Simulation summary

[PET-OMat-S (machine-learned potential)] YScAlN3 (#8): mean atomic volume = 11.8 Å³ per atom
[PET-OMat-S (machine-learned potential)] Co6Cu (#164) (remark: without LO-TO splitting): maximum zone-center phonon frequency (no LO-TO splitting) = 294 cm-1
[DFT (PBE)] RbScSiO4 (P63): electron effective mass = 0.52 m_0
[DFT (PBEsol)] NbSeTe, atomically thin sheet (remark: without LO-TO splitting): maximum zone-center phonon frequency (no LO-TO splitting) = 275 cm-1